Computed values

According to r²SCAN+U, dibarium ferrite (Ba2Fe2O5) in P4/mmm has a theoretical direct band gap deformation potential ∂E_g,dir/∂ln V of -1.37 eV, a volume scaling exponent of the magnetic moment of 0.12 and a bulk modulus B of 125 GPa.